DFT results

cubic ZrNiRuGa [F-43m] by r2SCAN → magnetic moment per atom 0.17 μ_B/atom
trigonal LiBaScCl6 [P-31c] by r2SCAN+rVV10 → mean atomic volume 27.1 Å3/atom
tetragonal TiNbNi2Si4 [P4mm] by r2SCAN → electric field gradient V_zz at Ti -1.63 ×10²¹ V/m², asymmetry parameter η of the Ti EFG tensor 0.00, Ti quadrupolar coupling magnitude 9.75 MHz, highest zero-field quadrupole resonance frequency of the Ti nuclei 2.09 MHz, electric field gradient V_zz at Nb -3.25 ×10²¹ V/m², asymmetry parameter η of the Nb EFG tensor 0.00
orthorhombic Sr3In5 [Cmcm] by r2SCAN → Sr-4d N(E_F) per eV per Sr atom 0.26, In-5s N(E_F) per eV per In atom 0.026, In-5p N(E_F) per eV per In atom 0.25
monoclinic Y6AlTe5 [C2/m] by r2SCAN+rVV10 → imaginary part of the interband dielectric function at 3 eV 4.8, imaginary part of the interband dielectric function at 5 eV 7.9
NbCo3In2 [P4/mmm] by r2SCAN → relative change in magnetic moment per unit volumetric strain, (dM/M)/(dV/V) 1.47, K 130 GPa
TlBO2 [P41] by r2SCAN → non-SOC r2SCAN band gap 3.18 eV
hexagonal V5P3 [P63/mcm] by r2SCAN → imaginary part of the interband dielectric function at 0.5 eV 90, imaginary part of the interband dielectric function at 0.75 eV 65, imaginary part of the interband dielectric function at 1 eV 51, imaginary part of the interband dielectric function at 1.25 eV 35, imaginary part of the interband dielectric function at 1.5 eV 30, imaginary part of the interband dielectric function at 2 eV 26